First-principles data

LAK predicts that AuCa₃Na₂Sb₃ (No. 38) has a calculated density of 4.81 g/cm³.

r2SCAN+rVV10 predicts that SrGe2Se3 (P-3m1) has a calculated density of 5.22 g/cm³, a formation energy ΔE_cp relative to the most competing phases of 155 meV atom⁻¹ and a crystal binding energy relative to isolated atoms of 3.85 eV/atom.

r2SCAN+rVV10 gives AlAsSi₃ (No. 9) a calculated density of 2.87 g/cm³, a formation energy ΔE_cp relative to the most competing phases of 217 meV atom⁻¹ and a crystal binding energy relative to isolated atoms of 4.28 eV/atom.

r2SCAN+rVV10 gives ScPtP (P63mc) a calculated density of 8.95 g/cm³, a crystal binding energy relative to isolated atoms of 5.95 eV/atom and a DOS at the Fermi level of 0.353 per eV per atom.

r2SCAN predicts that LaPd2Si (Pnma) has a calculated density of 8.21 g/cm³, a formation energy ΔE_cp relative to the most competing phases of 17 meV atom⁻¹, a crystal binding energy relative to isolated atoms of 5.14 eV/atom and a DOS at the Fermi level of 0.39 per eV per atom.

r2SCAN gives BeF₄Zn (No. 63) a calculated density of 3.81 g/cm³, a formation energy ΔE_cp relative to the most competing phases of 34 meV atom⁻¹ and a crystal binding energy relative to isolated atoms of 4.48 eV/atom.

r2SCAN gives LiMg₂Si (No. 225) a calculated density of 1.96 g/cm³, a formation energy ΔE_cp relative to the most competing phases of 190 meV atom⁻¹, a crystal binding energy relative to isolated atoms of 2.44 eV/atom and a DOS at the Fermi level of 0.46 per eV per atom.

r2SCAN gives RbB3O5 (I-4) a calculated density of 2.95 g/cm³, a formation energy ΔE_cp relative to the most competing phases of 114 meV atom⁻¹ and a crystal binding energy relative to isolated atoms of 6.19 eV/atom.

r2SCAN gives CuSiY (No. 187) a calculated density of 5.31 g/cm³, a formation energy ΔE_cp relative to the most competing phases of 24 meV atom⁻¹, a crystal binding energy relative to isolated atoms of 4.94 eV/atom and a DOS at the Fermi level of 0.51 per eV per atom.

r2SCAN predicts that Hf3Nb2Si3 (P63/mcm) has a calculated density of 9.59 g/cm³, a crystal binding energy relative to isolated atoms of 6.56 eV/atom and a DOS at the Fermi level of 0.539 per eV per atom.

r2SCAN gives CuSSe (No. 29) a calculated density of 5.47 g/cm³, a formation energy ΔE_cp relative to the most competing phases of 51 meV atom⁻¹, a crystal binding energy relative to isolated atoms of 3.26 eV/atom and a DOS at the Fermi level of 0.54 per eV per atom.

In the lab, MnNaSb (P4/nmm) shows a density of 4.39 g/cm³ (Cu2Sb type, measured density). r2SCAN+rVV10 gives MnNaSb (No. 129) a calculated density of 4.56 g/cm³, a formation energy ΔE_cp relative to the most competing phases of -134 meV atom⁻¹ and a crystal binding energy relative to isolated atoms of 2.96 eV/atom.